r2SCAN gives a (331)-oriented Ir2TiZn surface (Fm-3m) a surface energy of 2.69 J/m². r2SCAN+rVV10 predicts that Zn7Al2(Br2)2(OH)14Cl2F4 (P-1) has a net magnetic moment of 0.00 μB per atom. r2SCAN gives AlCaH24Ir2ReY4 (P3m1) a bulk modulus of 64 GPa. r2SCAN predicts that As4Ca4FKNa4O16 (I-4) has a formation energy of -2.33 eV per atom. r2SCAN, with independent particles predicts that Ta2MoCN2 (P3m1) has a film's extinction coefficient k at 365 nm of 2.22 and a film's refractive index n at 365 nm of 3.97. r2SCAN gives a (11-20)-oriented ordered Ga0.25Al0.75As surface (P3m1) a surface energy of 0.73 J/m². BSE on r2SCAN predicts that chlorine monofluoride (ClF) (I4mm) has a linear dichroism of the F K edge of 12.31 Mb and a depth of the F K edge's first peak under the conduction band by the Bethe-Salpeter equation of 6.6 eV. r2SCAN+rVV10 gives CsDySb2Te5 (Pnma) (remark: 4f moments left out) a net magnetic moment of 0.00 μB per atom. r2SCAN+rVV10 gives zinc germanium arsenide (ZnGeAs2) (P-4m2) a shear modulus of 43 GPa and a Young's modulus of 107 GPa. r2SCAN+rVV10 predicts that LuOPZn (R-3m) (temperature: 300) has a lattice thermal conductivity in its best direction at 300 K by the Boltzmann equation in r2SCAN of 8.16 W/(m K), a mean lattice thermal conductivity with one isotope of each element at 300 K by the Boltzmann equation in r2SCAN of 7.07 W/(m K), a share of the heat-carrying phonons' scattering that is by four-phonon collisions at 300 K by the Boltzmann equation in r2SCAN of 7.4 %, a free path beyond which half of the heat is carried at 300 K by the Boltzmann equation in r2SCAN of 40.5 nm, a lattice thermal conductivity along a at 300 K by the Boltzmann equation in r2SCAN of 8.16 W/(m K) and a lattice thermal conductivity along b at 300 K by the Boltzmann equation in r2SCAN of 8.16 W/(m K). r2SCAN, with independent particles gives Re3TaTi2 (P4/mmm) a film's extinction coefficient k at 365 nm of 2.67 and a film's refractive index n at 365 nm of 4.16. HSE06 gives AgGaTe4Tl4 (I222) a computed least direct gap of 1.44 eV and a computed band gap with spin-orbit coupling of 0.66 eV. r2SCAN+DMFT at 600 K with no U on the anions gives O4TaTi (Pc) (double counting: following, bands: r2scan, kelvin: 600, wavelength: 633) a reflectance at 633 nm by DMFT of 15 %, an absorption coefficient at 633 nm by DMFT of 7.3 per μm, a photon energy at which an insulator's absorption reaches 5 per μm by DMFT of 0.8 eV and a solar absorptance of an insulator's 200 nm film by DMFT of 71 %. r2SCAN gives MgN4Ti3 (R-3m) a contrast of the reflectance between polarisations at 555 nm of 5 points. r2SCAN+U predicts that Ca2CrVO6 (P21/c) has a formation energy of -2.86 eV per atom. r2SCAN+rVV10 predicts that AsKS2 (R-3) has a net magnetic moment of 0.00 μB per atom.